Simulation summary

* Lu<sub>2</sub>ZrO<sub>5</sub> (#36): r²SCAN0 volume 14.8 Å^3/atom
* SrB<sub>2</sub>O<sub>4</sub> (#61): r2SCAN (remark: without LO-TO splitting) highest phonon wavenumber at q = 0 (without LO–TO splitting) 1588 1/cm
* MgRhBi (P21/c): r²SCAN+rVV10 G-modulus 32 GPa, Young's modulus 86 GPa
* Fe<sub>2</sub>TaO<sub>5</sub> (#2): derived from displacements and Berry phases for the dielectric response (r²SCAN+U) mean wavenumber of the polar vibrational modes 78 1/cm
* PF3 (P213): r²SCAN+rVV10 calculated band-gap energy 6.29 eV
* IrPt<sub>3</sub>Cu<sub>4</sub>As (#38): r2SCAN magnetic moment 0.00 μB/atom
* Mo<sub>3</sub>O<sub>7</sub>F<sub>2</sub> (#40): r2SCAN E<sub>form</sub> -2.29 eV/atom
* Ge<sub>2</sub>SeS (#11): r²SCAN+rVV10 G-modulus 22 GPa, Young's modulus 52 GPa
* Sc<sub>3</sub>Zn<sub>2</sub>Al<sub>6</sub>Ge (#47): PBEsol E<sub>form</sub> -0.46 eV/atom
* Zn2Sb3As (P41), temperature: 900, bands: hse06, carriers: electrons, doping: 19: strained cells' levels (r²SCAN, without spin-orbit coupling) deformation potential Ξ of the conduction band 2.4 eV
* TiWRe<sub>2</sub> (#166), (12-38) surface plane: PBEsol surface formation energy 3.68 J/m2
* Y<sub>4</sub>Rh<sub>3</sub> (#166): r2SCAN E<sub>form</sub> -0.78 eV/atom
* AlGe<sub>2</sub>Si<sub>2</sub>As (#156): r2SCAN G-modulus 56 GPa, Young's modulus 136 GPa
* Zn<sub>4</sub>Ga<sub>5</sub>Al<sub>3</sub>O<sub>16</sub> (#160): r2SCAN calculated density 5.60 g/cm^3, ΔE vs. competing phases 26 meV/atom, cohesive energy per atom 5.02 eV/atom
* Ta<sub>2</sub>V<sub>3</sub>Ge (#63): linear response in r²SCAN EPC constant λ 0.75
* CaAl<sub>2</sub>TiN<sub>4</sub> (#166): HSE06 calculated band-gap energy 1.31 eV